DFT results

| Formula | Space group | System | Functional | Remark | Result |
|---|---|---|---|---|---|
| InAl2PAs2 | I-4m2 | (100) surface, 10.1 Å film | DFT (LDA) | - | theoretical direct band gap 1.096 eV |
| (11-20)-oriented GaAlB₂N₄ surface | #156 | film thickness 7.2 Å | DFT-PBE | - | theoretical direct band gap 2.181 eV |
| WMo₃Se₂Te₆ | #25 | neutral H in an interstitial position, 24-site supercell | rev-vdW-DF2 | - | theoretical width of the largest electronic gap close to E_F 0.553 eV; theoretical ε(lowest unoccupied) − ε(highest occupied) 0.000 eV |
| NbMo2S6 | Cm | - | optB86b-vdW | doubtful | DOS within ~0.4 eV of E_F 0.329 states/eV per atom |